Calculated properties

Q: What does HSE06 give for rhombohedral potassium calcium trichloride (R-3, #148)?
A: The theoretical VBM–CBM gap is 6.99 eV.

Q: What does PBE give for tetragonal Tm2ScAs2 (thulium scandium arsenide) (P4/mbm, #127)?
A: The theoretical density is 8.05 g/cc, the formation energy with respect to competing phases is 38 meV per atom and the density of states at the Fermi level is 0.84 per eV per atom.

Q: What does r2SCAN+rVV10 give for CsLaCuTe3 (C2/m)?
A: The theoretical density is 5.68 g/cc, the formation energy with respect to competing phases is 59 meV per atom and the cohesion energy is 3.93 eV/atom.

Task: estimate the HSE06 result for Cu6TaVS8 (P-4m2).
Answer: theoretical VBM–CBM gap 2.16 eV

Q: What does r²SCAN give for orthorhombic Eu-Au compound EuAu (Cmcm, #63)?
A: The formation enthalpy is -0.87 eV/atom.

Q: What does r2SCAN+U give for tetragonal Ni6Pa2O11 (nickel protactinium oxide) (I4/mmm, #139)?
A: The theoretical density is 6.90 g/cc.

Task: estimate the PBE result for orthorhombic V5Re2B8 (vanadium rhenium boride) (Immm, #71).
Answer: bulk modulus B 301 GPa

Task: estimate the r2SCAN+rVV10 result for Tl4OBr2 (I4/mmm).
Answer: net magnetization 0.00 μB per atom